orthorhombic Hg8SeTe7 (Fmm2, No. 42)
functional: GGA-PBEsol
average volume per atom: 34.0 Å3/atom

FeCuC5N6O (I4mm), -0.8% biaxial strain in the (110) plane
functional: r²SCAN
average volume per atom: 19.3 Å3/atom

CsFe2Bi2 (I4/mmm)
functional: PET-OMat-S (machine-learned potential)
C44: 23.83 GPa
Poisson's ratio (Hill): 0.274
v_L (polycrystal): 2.815 km/s
polycrystalline shear wave velocity: 1.570 km/s
θ_D from elastic constants: 173.4 K

tetragonal CoFeZr4 (I422, No. 97)
functional: WC
remark: doubtful: it includes the strain energy of another functional's geometry
ΔH_f: -0.24 eV per atom

tetragonal Pd8Ta (I4/mmm, No. 139)
functional: GGA-PBEsol
ΔH_f: -0.34 eV per atom

Na2TeF6 (P312)
functional: DSH
calculated bandgap energy: 7.70 eV

tetragonal GeIn2O (I-42d, No. 122)
functional: GGA-PBEsol
remark: doubtful: the average over energy may be far from the value at the Fermi level itself, and can even change the other way
density of states within about 0.2 eV of the Fermi energy: 0.110 states/eV per atom

HfSb (P213)
functional: r2SCAN-L
calculated bandgap energy: 0.00 eV

Ba2TiSnO6 (P4/mmm), P4/mmm order with 67% unlike pairs
functional: r2SCAN0
remark: doubtful: it includes the strain energy of another functional's geometry
energy relative to the Fm-3m ordering: 7.611 meV/atom

tetragonal F6MgZr (P4/mmm, No. 123), +0.8% (001) biaxial strain
functional: HSE
unit-cell parameter a: 4.099 Å
length of lattice vector c: 8.113 Å
density: 2.796 g/cm^3
average nearest-neighbor distance: 1.998 Å
shortest bond length from Mg to its first coordination sphere: 2.050 Å
longest Mg bond length in the first coordination shell: 2.145 Å

monoclinic Lu2Nb2O9Si (C2/m, No. 12)
functional: GGA-PBEsol
density: 7.098 g/cm^3
average nearest-neighbor distance: 1.879 Å
unit-cell parameter a: 16.65 Å
lattice constant b: 5.545 Å
length of lattice vector c: 7.997 Å
interaxial angle β in the conventional cell: 116.2 °

tetragonal InMg5Ni (P4/mmm, No. 123), -1.5% (001) biaxial strain
functional: HSE
calculated bandgap energy: 0.00 eV

monoclinic Al3GaO4 (C2, No. 5), +2% (001) biaxial strain
functional: HSE12
threshold energy for strong absorption (10 per micrometer): 4.045 eV
power reflection coefficient at 589 nm: 11.04 %
n(589 nm): 1.995
589 nm extinction coefficient: 0.000
n(193 nm): 1.864
193 nm extinction coefficient: 0.815

Zr2SnSSe5 (Cm), +1.6% biaxial strain in the (001) plane
functional: HSE06+D3(BJ)
calculated bandgap energy: 0.43 eV

KLiWO4 (I-4)
functional: GGA-PBEsol
average volume per atom: 19.1 Å3/atom

scheelite GdNbO4, +2.4% (001) biaxial strain
functional: r²SCAN
highest spin magnetic moment among all atomic sites: 6.752 Bohr magnetons

orthorhombic O3PbZn2 (Immm, No. 71)
functional: GGA-PBEsol
B_0: 137 GPa

orthorhombic CP4Si2 (Aea2, No. 41), under +5.4% shear between [010] and [100]
functional: optB88-vdW
density of states within about 0.4 eV of the Fermi energy: 0.134 states/eV per atom
strain energy E_s: 0.686 meV/atom
shearing stress (τ): 0.198 GPa

tetragonal C4CoCsO4 (I-4, No. 82), -0.5% (001) biaxial strain
functional: DD-r2SCANH
calculated direct band gap: 6.929 eV

trigonal AgCl6RbSi (P312, No. 149)
functional: LDA
ΔH_f: -1.39 eV per atom

monoclinic Al7Nb2Ni2Ta (Cm, No. 8)
functional: r²SCAN
average volume per atom: 15.0 Å3/atom

TiNb3CN3 (R3m)
functional: PET-MAD-S 1.6 (machine-learned potential)
average volume per atom: 10.7 Å3/atom

trigonal BiGaSe2Te (P3m1, No. 156), +1.6% (0001) biaxial strain
functional: rev-vdW-DF2
average volume per atom: 27.6 Å3/atom

hexagonal BBr3 (P63/m, No. 176), P = 8 GPa
functional: LDA
B_0: 57 GPa